Simulation summary

Calculations on a pair of substitutional tantalum (replacing molybdenum) and interstitial hydrogen atoms in Mo (space group Im-3m, no. 229) (periodic simulation cell of 108 sites) with RPBE on rescaled r2SCAN geometries (remark: not checked against measurements) yield a binding energy (of the most stable configuration found, positive if they attract) of 0.044 eV.
With RPBE on rescaled r2SCAN geometries, we obtain for a pair of substitutional rhodium (replacing copper) and interstitial nitrogen atoms in Cu (space group Fm-3m, no. 225) (periodic simulation cell of 108 sites) (remark: not checked against measurements) a binding energy (of the most stable configuration found, positive if they attract) of 0.158 eV.
Calculations on the B-O interstitial pair in Ru (space group P63/mmc, no. 194) (supercell of 96 sites, d(B–O) = 4.14 Å, no host neighbors in common, CN(B–Ru) = 6, CN(O–Ru) = 4) with PBEsol on rescaled r2SCAN geometries (remark: not checked against measurements; may not be converged with the cell's size) yield a binding energy (positive if they attract) of 0.048 eV.